Sc-doped wurtzite AlN with Sc on 25% of cation sites, (0001) thin film under -2% biaxial strain, one quasirandom Al36Sc12N48 supercell / PBEsol (remark: the same calculation in r2SCAN+rVV10 missed its lab check) / thickness coupling coefficient kt²: 9.4 %
InAl7N8 [Cm], Zn on In's site, an ordered alloy / DD-RSH-CAM (remark: a charge may not be stable; a lower state may be missing; a further charge may be stable; this method missed its lab check) / highest stable defect charge state: 1 e / lower limit of the stable charge states: -1 e
glassy Nb2O5, one H2 molecule, closest guest–host pair H···O at 2.22 Å, in one cell's bottleneck, bounded by a ring of 5 Nb plus 5 O and centred 2.12 Å from the nearest atom of the glass without the guest / PBE0-D3(BJ) on r2SCAN+rVV10 geometries (remark: not checked against measurements; a learned potential made the glass) / activation energy for permeation, from the gas phase to the top of the easiest path through the glass: 0.48 eV / ETS − E_min for diffusion (TS: highest point of the easiest path through the glass, min: lowest-energy site): 0.68 eV
low-density a-InGaZnO4 (ρ = 5.53 g/cm³), Ga atom (bonded to 4 O; 3.52 Å from the defect) at an O vacancy (charge 0; the missing O was bonded to 1 In and 2 Ga; nearest metals Ga at 1.6 Å, In at 1.7 Å, Ga at 2.5 Å, Zn at 3.0 Å and Ga at 3.5 Å) / r²SCAN (remark: such values missed their lab check; a learned potential made the glass) / ⁷¹Ga quadrupole coupling C_Q (eQV_zz/h): 11.8 MHz / asymmetry ηQ of the quadrupole coupling tensor: 0.83
the reaction Ru(hfac)2(CO)2* → Ru(hfac)2(CO)* + CO* on Ru(0001), hfac: hexafluoroacetylacetonate / r2SCAN+rVV10//rev-vdW-DF2 (remark: this method puts whole depositions too far uphill) / surface reaction energy ΔE, each adsorbate in its own cell: -1.77 eV
6-cation-layer free-standing (10-10) slab of hexagonal wurtzite GaN (P63mc), biaxially strained by +2%, no adsorbates / r2SCAN+rVV10 (remark: not checked against measurements) / in-plane stress along the 3.25 Å cell edge in the bulk crystal at the same strain (tensile positive): 6.98 GPa / tension-positive in-plane stress of the strain-matched bulk at right angles to the 3.25 Å cell edge: 8.43 GPa / magnitude of σxy in the identically strained bulk (x along the 3.25 Å cell edge, y in-plane): 0.02 GPa / surface stress fxx (x along the 3.25 Å cell edge, tensile > 0): -2.29 N/m / surface stress f⊥ (perpendicular to the 3.25 Å cell edge, positive for tension): -6.48 N/m / shear surface stress abs(f12) (axis 1 along the 3.25 Å lattice vector): 0.00 N/m
cubic O3Sc2 [Ia-3], Cl_O / r2SCAN with HSE06 band edges (remark: the host's gap may be too narrow; the carriers probably lie mostly on the host's atoms; this method missed its lab check) / charge-state transition level (+/0) referenced to the VBM: 4.88 eV / charge-state transition level (+/0) under the CBM: 0.81 eV / charge-state transition level (0/-) referenced to the VBM: 5.18 eV / charge-state transition level (0/-) under the CBM: 0.51 eV
Si dangling bond (backed by one Ge, one O and one Si) with added NH2 near the interface of HfO2/SiO2 on Si0.75Ge0.25(001) strained to Si, 0.6 Å into the Si0.75Ge0.25 from interface 1, its upper (001) face against SiO2 / r²SCAN (remark: one site in one model; the site was built around H, so may be tight; a lower structure may be missing; not checked against measurements) / binding energy with respect to a gas-phase NH2 radical, positive when bound, with charge q = 0 before and after: 3.94 eV / binding energy (positive if bound) relative to a free NH2 radical (Fermi level at the VBM of Si0.75Ge0.25): 3.94 eV / binding energy (positive if bound) relative to a free NH2 radical (Fermi level at mid-gap of Si0.75Ge0.25): 3.94 eV / binding energy (positive if bound) relative to a free NH2 radical (Fermi level at the CBM of Si0.75Ge0.25): 3.94 eV